First-principles data

When Sb-substituted α-Ga2O3 (R-3c) ([Sb] = 2.6×10²¹ cm⁻³, 6.25% of Ga sites) (periodically repeated neutral dopants, lattice constants fixed at the undoped r2SCAN values, no SOC) is calculated with HSE06 on r2SCAN geometries (remark: not checked against measurements), the band velocity relative to the undoped band's (corrected for the array's band folding, conduction band, at the level that one electron per dopant would reach) is 0.86, the spectral weight kept by the unfolded band (conduction band, at the level that one electron per dopant would reach) is 67 %, the share of the band on Sb (conduction band, at the level that one electron per dopant would reach) is 14 % and the share of the band on the replaced atom before doping (conduction band, at the level that one electron per dopant would reach) is 3.2 %. We ran r2SCAN meta-GGA on Be-doped Si (Fd-3m, 3.12 at.% substitutional Be, 1.5×10²¹ cm⁻³) (periodically repeated neutral dopants, lattice constants fixed at the undoped r2SCAN values, no SOC) (remark: not checked against measurements) and found that its band velocity relative to the undoped band's (corrected for the array's band folding, at the Fermi surface) is 0.99, its spectral weight kept by the unfolded band (at the Fermi surface) is 75 %, its share of the band on Be (at the Fermi surface) is 4.9 % and its share of the band on the replaced atom before doping (at the Fermi surface) is 3.1 %. When GaN (P63mc) at a doping level of 2.7×10²¹ cm⁻³ (6.25% substitution of Ga by Al) (periodically repeated neutral dopants, lattice constants fixed at the undoped r2SCAN values, no SOC) is calculated with r2SCAN meta-GGA (remark: not checked against measurements), the band velocity relative to the undoped band's (corrected for the array's band folding, conduction band, at the level that one electron per dopant would reach) is 1, the spectral weight kept by the unfolded band (conduction band, at the level that one electron per dopant would reach) is 99 %, the share of the band on Al (conduction band, at the level that one electron per dopant would reach) is 0.8 % and the share of the band on the replaced atom before doping (conduction band, at the level that one electron per dopant would reach) is 2.2 %. When 2H-phase WS2 (P63/mmc) with 2.08% Te-for-S substitution (dopant concentration 7.7×10²⁰ cm⁻³) (layered bulk crystal, periodic neutral dopants, pristine r2SCAN+rVV10 cell, no SOC) is calculated with LAK on r2SCAN+rVV10 geometries (remark: not checked against measurements), the band velocity relative to the undoped band's (corrected for the array's band folding, conduction band, at the level that one electron per dopant would reach) is 1.02, the spectral weight kept by the unfolded band (conduction band, at the level that one electron per dopant would reach) is 97 %, the share of the band on Te (conduction band, at the level that one electron per dopant would reach) is 1.0 % and the share of the band on the replaced atom before doping (conduction band, at the level that one electron per dopant would reach) is 0.5 %. We ran r2SCAN meta-GGA on InP (F-43m) with B on 3.12% of the In sites (6.1×10²⁰ cm⁻³) (periodic array of neutral dopants, at the undoped r2SCAN+rVV10 lattice, no spin-orbit coupling) (remark: not checked against measurements) and found that its band velocity relative to the undoped band's (corrected for the array's band folding, conduction band, at the level that one electron per dopant would reach) is 0.88, its spectral weight kept by the unfolded band (conduction band, at the level that one electron per dopant would reach) is 88 %, its share of the band on B (conduction band, at the level that one electron per dopant would reach) is 2.3 % and its share of the band on the replaced atom before doping (conduction band, at the level that one electron per dopant would reach) is 1.9 %. When bulk InP (F-43m) in which 3.12% of the indium sites are occupied by manganese (impurity density 6.1×10²⁰ cm⁻³) (periodic charge-neutral dopants, lattice of the undoped crystal from vdW-corrected r2SCAN (rVV10), site point group -43m, no spin-orbit coupling) is calculated with r2SCAN meta-GGA (remark: not checked against measurements; the mass is rough, as the band is strongly mixed), the band velocity relative to the undoped band's (corrected for the array's band folding, at the Fermi surface) is 0.93. We ran TASK on r2SCAN geometries on F-substituted α-Ga2O3 (R-3c) ([F] = 2.6×10²¹ cm⁻³, 4.17% of O sites) (periodically repeated neutral dopants, lattice constants fixed at the undoped r2SCAN values, no SOC) (remark: not checked against measurements) and found that its band velocity relative to the undoped band's (corrected for the array's band folding, at the Fermi surface) is 1, its spectral weight kept by the unfolded band (at the Fermi surface) is 98 %, its share of the band on F (at the Fermi surface) is 1.3 % and its share of the band on the replaced atom before doping (at the Fermi surface) is 2.0 %. When AlSb (F-43m) with Zn on 6.25% of the Al sites (1.1×10²¹ cm⁻³) (periodic array of neutral dopants, at the undoped r2SCAN+rVV10 lattice, no spin-orbit coupling) is calculated with TASK on r2SCAN geometries (remark: not checked against measurements), the band velocity relative to the undoped band's (corrected for the array's band folding, at the Fermi surface) is 1.01, the spectral weight kept by the unfolded band (at the Fermi surface) is 83 %, the share of the band on Zn (at the Fermi surface) is 3.7 % and the share of the band on the replaced atom before doping (at the Fermi surface) is 0.8 %. When AlN (P63mc) with P on 2.78% of the N sites (1.3×10²¹ cm⁻³) (periodic array of neutral dopants, at the undoped r2SCAN lattice, no spin-orbit coupling) is calculated with LAK on r2SCAN geometries (remark: not checked against measurements), the band velocity relative to the undoped band's (corrected for the array's band folding, conduction band, at the level that one electron per dopant would reach) is 0.96, the spectral weight kept by the unfolded band (conduction band, at the level that one electron per dopant would reach) is 81 %, the share of the band on P (conduction band, at the level that one electron per dopant would reach) is 2.2 % and the share of the band on the replaced atom before doping (conduction band, at the level that one electron per dopant would reach) is 0.9 %. When 4H-SiC (P63mc) with Pb on 6.25% of the C sites (3.0×10²¹ cm⁻³) (periodic array of neutral dopants, site beside 4 Si (hexagonal), at the undoped r2SCAN lattice, site symmetry 3m, no spin-orbit coupling) is calculated with HSE06 on r2SCAN geometries (remark: not checked against measurements; the structure may be peculiar to so small a cell; another form is close in energy, and other methods may prefer it; the doped cell is a semimetal), the band velocity relative to the undoped band's (corrected for the array's band folding, conduction band, at the level that one electron per dopant would reach) is 0.93, the spectral weight kept by the unfolded band (conduction band, at the level that one electron per dopant would reach) is 73 %, the share of the band on Pb (conduction band, at the level that one electron per dopant would reach) is 5.4 % and the share of the band on the replaced atom before doping (conduction band, at the level that one electron per dopant would reach) is 1.5 %. We ran LAK on r2SCAN geometries on ZnO (P63mc) with Bi on 6.25% of the Zn sites (2.6×10²¹ cm⁻³) (periodic array of neutral dopants, at the undoped r2SCAN lattice, no spin-orbit coupling) (remark: not checked against measurements; the mass is rough, as the band is strongly mixed) and found that its band velocity relative to the undoped band's (corrected for the array's band folding, at the Fermi surface) is 0.77. When Be-doped InAlP2 (P-4m2, 3.12% of In sites substituted, 3.4×10²⁰ cm⁻³) (chemically ordered alloy, periodic neutral impurities, r2SCAN lattice of the undoped host, spin-orbit coupling neglected) is calculated with LAK on r2SCAN geometries (remark: not checked against measurements), the band velocity relative to the undoped band's (corrected for the array's band folding, at the Fermi surface) is 0.99, the spectral weight kept by the unfolded band (at the Fermi surface) is 97 %, the share of the band on Be (at the Fermi surface) is 0.5 % and the share of the band on the replaced atom before doping (at the Fermi surface) is 0.5 %.